Calculated properties

DFT-r2SCAN run on ZnGeS3 in R3m finished: DOS within ~0.2 eV of EF = 0.219 states/eV per atom